Computed values

| compound | case | method | remark | harmonic frequency ω [cm-1] | harmonic freq. (deuterated, H → D) [cm-1] |
|---|---|---|---|---|---|
| OH-terminated α-cristobalite SiO2(101) with 4.9 single Si-OH groups per nm² | band of the O-H stretch of hydrogen-bonded OH bonded to Si (one mode per cell) at the reacting site after the step O-Hf(C5H5)(OH)2* + H2O → O-Hf(OH)3* + CpH (earlier: HfCp(NMe2)3 binds at O-H and loses NMe2 as HNMe2, then H2O replaces the grafted group's NMe2 with OH, releasing HNMe2 (twice)), cell area 1.6 nm² | r²SCAN+rVV10 | such values missed their lab check in r2SCAN+rVV10; the product may have lower forms | 3142 | 2295 |